First-principles data

| formula | symmetry | method | result |
|---|---|---|---|
| Zr2Ge | I4/mmm | DFT-r2SCAN | imaginary part of the interband dielectric function at 3 eV 15; imaginary part of the interband dielectric function at 5 eV 9.5 |
| Hg(NO3)(OH) (mercury(II) hydroxide nitrate) | P21/c, #14 | DFT-HSE06 | calculated electronic band gap 3.78 eV |
| calcium platinum scandium oxide (Ca2PtScO6) | P21/c, #14 | DFT-r2SCAN | elastic shear modulus 77.3 GPa; E 201 GPa; Poisson ratio 0.30; mass per unit volume 5.79 g/cm³; bulk modulus B 168 GPa; A^U 0.18 |
| Cu3V(PO4)4 | Pm, #6 | DFT-r2SCAN | transport spin polarization -100 % |
| Cs2LiAlBi2 intermetallic | Ibam, #72 | r2SCAN+rVV10 | shortest Al–Bi bond length 2.82 angstrom; shortest Li–Bi bond length 3.02 angstrom; shortest Cs–Bi bond length 3.81 angstrom |
| CoAu2Sn4 intermetallic | C2/m, #12 | DFT-r2SCAN | saturation magnetization 0.053 T; degree of spin polarisation at the Fermi energy -15 % |
| rokühnite (FeCl2·2H2O) | - | DFT-HSE06 | calculated electronic band gap 3.92 eV |
| Ti4CuAu intermetallic | P4/mmm, #123 | DFT-r2SCAN | E_f -0.24 eV per atom |
| SrAu4Al4 intermetallic | I4/m, #87 | DFT-r2SCAN | ρλ along the worst axis 33.5 ×10⁻¹⁶ Ω m² |
| C10H18O6Zn | P21/c, #14 | r2SCAN+rVV10 | n(O 2p) per atom summed over filled states 4.9; barycentre of the filled part of the O 2p band referenced to the valence band edge Ev -3.93 eV |
| cesium lithium cerium selenide (Cs2Li2CeSe4) | C2/m, #12 | r2SCAN+rVV10 | n(Cs 5p) per atom summed over filled states 6.0; barycentre of the filled part of the Cs 5p band referenced to the valence band edge Ev -8.03 eV; n(Ce 5d) per atom summed over filled states 2.1; n(Ce 4f) per atom summed over filled states 1.0; barycentre of the filled part of the Ce 4f band referenced to the valence band edge Ev -0.68 eV; n(Se 4p) per atom summed over filled states 4.9 |
| barium gold telluride (BaAuTe2) | I-42d, #122 | r2SCAN+rVV10 | mean atomic volume 32.6 Å^3/atom |
| BaCaGdSbO6 | C2/c, #15 | DFT-r2SCAN | maximum sphere-projected spin moment 6.82 μ_B; average spin splitting in the highest 1 eV of occupied states 0.024 eV; avg. spin splitting (CBM to CBM + 1 eV) 0.010 eV; energy by which the best altermagnetic configuration is favored over the best non-altermagnetic one 0.0 meV per magnetic atom |
| Ba3Au4As4 | C2/m | r2SCAN+rVV10 | ε1 at 633 nm 4.8; imaginary part of the dielectric function at 633 nm 16 |
| RuRh3Pt4 intermetallic | C2/m, #12 | DFT-r2SCAN | E_f 0.02 eV per atom |
| Sc3Cu4Ga7 intermetallic | C2/m, #12 | DFT-r2SCAN | E_f -0.46 eV per atom |